DFT results

According to DFT-PBEsol, NbSiC2 (space group P3m1) has a formation enthalpy of -0.02 eV atom⁻¹.
According to DFT-PBE, Cr2CoGa (space group Fm-3m) has a formation enthalpy of 0.15 eV atom⁻¹.
At the DFT (LDA) level, tetragonal AlFeLa2O6 (space group P4/mmm, No. 123) shows a formation enthalpy of -3.20 eV atom⁻¹.
According to DFT-PBE, orthorhombic Al8Fe4Ca (space group Fmm2, No. 42) has a formation enthalpy of -0.35 eV atom⁻¹.
At the PBE+U level, orthorhombic CrCa2SbO5 (space group Ima2, No. 46) shows a formation enthalpy of -2.57 eV atom⁻¹.
At the DFT-PBE level, monoclinic TaScSr2O6 (space group C2/c, No. 15) (remark: doubtful: it includes the strain energy of another functional's geometry) shows a formation enthalpy of -3.20 eV atom⁻¹.
According to DFT-PBE, orthorhombic HgB2CGe (space group Pmn21, No. 31) (remark: doubtful: it includes the strain energy of another functional's geometry) has a formation enthalpy of 0.53 eV atom⁻¹.
At the SevenNet-l3i5 (machine-learned potential) level, tetragonal Sr2AlTaO6 (strontium aluminum tantalate) (space group P4/mmm, No. 123) shows a formation enthalpy of -3.02 eV atom⁻¹.
According to DFT (LDA), orthorhombic Hf3ZrSi4 (space group Cmc21, No. 36) (ordered Cmc21 structure with 40% unlike-atom pairs) (remark: doubtful: it includes the strain energy of another functional's geometry) has a formation enthalpy of -0.93 eV atom⁻¹.
According to PET-OMat-S (machine-learned potential), PbGeSTe (space group R3m) has a formation enthalpy of -0.29 eV atom⁻¹.
According to vdW-DF-cx, triclinic GaAl2InP3Sb (space group P1, No. 1) (remark: doubtful: it includes the strain energy of another functional's geometry) has a formation enthalpy of -0.31 eV atom⁻¹.
According to MS2, tetragonal LiO4I (space group I41/a, No. 88) (remark: doubtful: it includes the strain energy of another functional's geometry) has a formation enthalpy of -0.51 eV atom⁻¹.